Calculations on W substituting for Hf in Al4Hf2NbC6 (space group R-3m) (1 in 8) with DFT-PBEsol yield a D(E) averaged from about 0.4 eV below to about 0.4 eV above E_F of 0.184 states/eV per atom.
Calculations on Pb substituting for Pd (site 2 of 2) in TiAl3-type Pd3In (space group I4/mmm) (1 in 24) with optPBE-vdW yield a D(E) averaged from about 0.4 eV below to about 0.4 eV above E_F of 0.459 states/eV per atom.
Calculations on a tin substitutional on aluminum in L21 TiCu2Al (1 in 8) with DFT-PBEsol yield a D(E) averaged from about 0.4 eV below to about 0.4 eV above E_F of 0.495 states/eV per atom.
With HISS, we obtain for a lutetium substitutional on silver in L12 Ag3In (1 in 24) (remark: doubtful) a D(E) averaged from about 0.4 eV below to about 0.4 eV above E_F of 0.278 states/eV per atom.